Computed values

According to r2SCAN+rVV10, the reaction O-InEt2* + H2O → O-InEt(OH)* + C2H6 (co-reactant's ligand exchange; following O-H* + InEt3 → O-InEt2* + C2H6; the grafted In is bonded to one O and one OH of the surface) on α-cristobalite SiO₂(101) with a single-silanol density of 4.9 nm⁻² (1.63 nm² supercell) has a highest occupied level of the slab (before the step, relative to vacuum) of -5.93 eV, a lowest unoccupied level of the slab (before the step, relative to vacuum) of -1.36 eV and a change in the cell's outward dipole (at the transition state, from the surface before the step) of 0.25 e Å.